Crystal, System, Method, Remark, Result
nitrogen on the oxygen site near the interface of a-SiO2 on a-InGaZnO4, "5.5 Å deep in the a-SiO2 layer measured from interface 1, bonded to 2 Si", TASK, one site in one model; one charge is only metastable; includes a wider rearrangement of the stack; not converged with the cell's size; an unsure charge correction; the same calculation in HSE06 missed its lab check, Fermi level above the amorphous InGaZnO4 VBM at which charge states +5 and +4 have equal formation energy -0.29 eV; Fermi level above the amorphous InGaZnO4 VBM at which charge states +5 and +3 have equal formation energy -0.53 eV; Fermi level above the amorphous InGaZnO4 VBM at which charge states +4 and +3 have equal formation energy -0.77 eV
an O vacancy with 2 Al in place of 2 Hf beside it near the interface of amorphous HfO2 on amorphous InGaZnO4, 0.0 Å into the amorphous HfO2 from interface 1, r2SCAN meta-GGA, one site in one model; a metastable level in HSE06; the glass itself may hold the carrier; the defect moves or rebonds away from this site; involves a charge at which the stack's own anions bond to each other; an unsure charge correction; the same calculation in HSE06 missed its lab check, Fermi level above the amorphous InGaZnO4 VBM at which charge states +2 and +1 have equal formation energy 0.43 eV
Ga vacancy near the buried interface between amorphous Al2O3 (top) and amorphous InGaZnO4 (bottom), distance from interface 1 into the amorphous InGaZnO4: 2.2 Å, TASK, one site in one model; a metastable level in HSE06; the glass itself may hold the carrier; includes a wider rearrangement of the stack; the same calculation in HSE06 missed its lab check, Fermi level above the amorphous InGaZnO4 VBM at which charge states +3 and +2 have equal formation energy 0.18 eV